First-principles data

## Sc2MnRh3 (Cmmm), (100) surface, 8.7 Å film
HSEsol results
E_vac − EF: 4.08 eV

## Rb2IrClBr5 (I4mm)
PBEsol results
density of states N(E) averaged over approximately EF ± 0.4 eV: 0.634 states/eV per atom
spin polarization near the Fermi level: -30.07 %
maximum site-projected spin moment: 0.475 μB